When orthorhombic perovskite YGaO₃ is calculated with PBEsol, the formation energy is -2.81 eV/atom.